DFT results

DFT-r2SCAN predicts that Ir2ZrY2 in Immm has a states at Fermi level with spin-orbit coupling of 0.82 per eV per atom and a cohesive energy with spin-orbit coupling of 6.12 eV/atom. DFT-r2SCAN gives Ag3Au5 in P-1 a states at Fermi level with spin-orbit coupling of 0.27 per eV per atom. DFT-r2SCAN predicts that Bi3Pd5Ca2 in Cmc21 has a states at Fermi level with spin-orbit coupling of 0.38 per eV per atom. r2SCAN+rVV10 predicts that Bi3Au8Ba3 in C2/m has a states at Fermi level with spin-orbit coupling of 0.34 per eV per atom. DFT-r2SCAN predicts that Sn4CuY2 in Amm2 has a states at Fermi level with spin-orbit coupling of 0.29 per eV per atom. DFT-r2SCAN gives Y4HfAs5 in I4/m a states at Fermi level with spin-orbit coupling of 0.20 per eV per atom. DFT-r2SCAN gives GaAuSc in Pnma a states at Fermi level with spin-orbit coupling of 0.38 per eV per atom. DFT-r2SCAN gives SmRhBi in Pnma a states at Fermi level with spin-orbit coupling of 0.57 per eV per atom. DFT-r2SCAN gives Pt8Co in I4/mmm a states at Fermi level with spin-orbit coupling of 1.07 per eV per atom and a cohesive energy with spin-orbit coupling of 5.16 eV/atom. DFT-r2SCAN gives Nb2SnF11 in Ibam a states at Fermi level with spin-orbit coupling of 0.10 per eV per atom. DFT-r2SCAN gives Cr2SbS2 in P21/m a states at Fermi level with spin-orbit coupling of 0.29 per eV per atom. DFT-r2SCAN predicts that Al3AuCa3 in C2/m has a states at Fermi level with spin-orbit coupling of 0.65 per eV per atom. DFT-r2SCAN predicts that AlCuPdHf in P-6m2 has a states at Fermi level with spin-orbit coupling of 0.52 per eV per atom. DFT-r2SCAN gives IrRuLaB2 in I-4m2 a states at Fermi level with spin-orbit coupling of 0.21 per eV per atom and a cohesive energy with spin-orbit coupling of 6.43 eV/atom. DFT-r2SCAN predicts that Zn4Au3PdBa2 in P-4m2 has a states at Fermi level with spin-orbit coupling of 0.46 per eV per atom. r2SCAN+rVV10 gives OsTh6Cl15 in Im-3m a states at Fermi level with spin-orbit coupling of 0.33 per eV per atom.